Simulation summary

1. tetragonal Al6TaHf (P4/mmm): DFT (r2SCAN) average Bader charge of Hf 0.68 e, average Bader charge of Ta -1.01 e, average Bader charge of Al 0.05 e
2. cubic V2AlSe4 (Fd-3m): DFT (r2SCAN) n(Al 3p) per atom summed over filled states 1.6, n(V 3d) per atom summed over filled states 3.7, occupied V 3d band centre relative to E_F -1.36 eV, n(Se 4p) per atom summed over filled states 4.7, occupied Se 4p band centre relative to E_F -3.29 eV
3. orthorhombic BiIn5Mg4 (Pmmm): DFT (r2SCAN) formation energy from the elements -0.06 eV per atom
4. tetragonal PdS (P42/mmc): DFT (r2SCAN) bulk resistivity times mean free path along the axis where the product is largest 519 ×10⁻¹⁶ Ω m²